First-principles data

Al1 B1 P2 (P4̄m2), Si-for-P substitution (Si_{P}), substitution level 1/16; mBJ (remark: doubtful); net spin moment of the cell: 1 μB
Al4P3As (R3m), neutral P vacancy (site 2 of 6), 48-atom cell; r2SCAN (remark: doubtful); net spin moment of the cell: 0.334 μB; largest spin moment on one atom: 0.041 μB
Cd6SSe5 (R3), Sb substituting for Cd (site 3 of 4), 1 in 12; r2SCAN (remark: doubtful: the moment doesn't fit the electron count, so bands are partly filled on this k-mesh); net spin moment of the cell: 0.778 μB; largest spin moment on one atom: 0.195 μB
Ge5 N16 Si7 (P1), Sb-for-Ge substitution (Sb_{Ge}) (site 1 of 5), substitution level 1/5; r2SCAN; net spin moment of the cell: 1 μB; largest spin moment on one atom: 0.224 μB
wurtzite aluminium phosphide (P6₃mc), Pb-for-Al substitution (Pb_{Al}), substitution level 1/18; optB86b-vdW+U (remark: doubtful); net spin moment of the cell: 0.004 μB; largest spin moment on one atom: 0.000 μB
As1 B1 Ba3 O3 (P6₃/mmc), neutral Cu at an interstitial site (Cuᵢ), supercell of 32 atoms; PBE (remark: doubtful); net spin moment of the cell: 0.200 μB; largest spin moment on one atom: 0.030 μB
In1 N8 Sc4 Y3 (Pm), neutral Y vacancy (V_{Y}) (site 3 of 3), supercell of 32 atoms; PBEsol (remark: doubtful: the moment doesn't fit the electron count, so bands are partly filled on this k-mesh); net spin moment of the cell: 1.644 μB; largest spin moment on one atom: 0.265 μB
Bi1 Ca4 O1 P1 (I4mm), neutral P vacancy (V_{P}), supercell of 35 atoms; PBE (remark: doubtful: the moment doesn't fit the electron count, so bands are partly filled on this k-mesh); net spin moment of the cell: 0.852 μB; largest spin moment on one atom: 0.072 μB
SnSi5 (P3m1), Sb substituting for Si (site 3 of 5), 1 in 20; PBEsol (remark: doubtful); net spin moment of the cell: 0.000 μB; largest spin moment on one atom: 0.000 μB
S5 Se1 Zn6 (P3m1), As-for-S substitution (As_{S}) (site 5 of 5), substitution level 1/20; PBEsol (remark: doubtful: the moment doesn't fit the electron count, so bands are partly filled on this k-mesh); net spin moment of the cell: 0.552 μB; largest spin moment on one atom: 0.119 μB
half-Heusler titanium nickel tin (F4̄3m), neutral Ti vacancy (V_{Ti}), supercell of 24 atoms; PBEsol (remark: doubtful); net spin moment of the cell: 0.487 μB; largest spin moment on one atom: 0.041 μB
Hg1 Se2 Zn1 (P3m1), Bi-for-Se substitution (Bi_{Se}) (next to 3 Hg and 1 Zn), substitution level 1/16; vdW-DF-C09 (remark: doubtful: the moment doesn't fit the electron count, so bands are partly filled on this k-mesh); net spin moment of the cell: 0.667 μB; largest spin moment on one atom: 0.232 μB
cubic aluminium fluoride, Zn-for-Al substitution (Zn_{Al}), 25% Zn substitution; PBE; net spin moment of the cell: 1 μB; largest spin moment on one atom: 0.144 μB
Ba3 O7 Zr2 (I4/mmm), neutral O vacancy (V_{O}) (site 2 of 3), supercell of 24 atoms; r²SCAN+rVV10 (remark: doubtful); net spin moment of the cell: 0.000 μB
Ge2 Si5 (Cm), neutral Ge vacancy (V_{Ge}) (site 3 of 4), supercell of 42 atoms; r2SCAN (remark: doubtful); net spin moment of the cell: 0.250 μB; largest spin moment on one atom: 0.033 μB
InAlO3 (R32), neutral In vacancy, 40-atom cell; PBEsol; net spin moment of the cell: 3 μB; largest spin moment on one atom: 0.369 μB
In4 S1 Se3 (P3m1), Hg-for-In substitution (Hg_{In}) (site 3 of 4), substitution level 1/16; PBEsol+D3(BJ) (remark: doubtful: a missing or small moment may come from starting with too little spin, or none); net spin moment of the cell: 0.000 μB; largest spin moment on one atom: 0.000 μB
Li2 O2 Pd1 (Immm), N-for-O substitution (N_{O}), 6.25% N substitution; LDA; net spin moment of the cell: 1 μB; largest spin moment on one atom: 0.327 μB
Ga1 N5 Sr6 (P6₃/mcm), C-for-N substitution (C_{N}) (3-fold site), substitution level 1/10; AM05; net spin moment of the cell: 1 μB; largest spin moment on one atom: 0.521 μB
Al4Se3S (P3m1), neutral Al vacancy (site 3 of 4), 32-atom cell; r²SCAN+rVV10 (remark: doubtful: the moment doesn't fit the electron count, so bands are partly filled on this k-mesh); net spin moment of the cell: 0.556 μB; largest spin moment on one atom: 0.036 μB
SiO2 (P21), Al substituting for Si (site 2 of 2), 1 in 12; PBEsol; net spin moment of the cell: 1.001 μB; largest spin moment on one atom: 0.141 μB
thortveitite (scandium disilicate) (C2/m), Ti-for-Sc substitution (Ti_{Sc}), substitution level 1/6; PBE (remark: doubtful); net spin moment of the cell: 0.999 μB
Al2 S6 Zn3 (R3), In-for-Zn substitution (In_{Zn}), substitution level 1/9; r²SCAN+rVV10; net spin moment of the cell: 1 μB; largest spin moment on one atom: 0.270 μB
ilmenite-type LiNbO3 (R-3), N substituting for O, 1 in 24; r²SCAN+D3(BJ); net spin moment of the cell: 1 μB; largest spin moment on one atom: 0.605 μB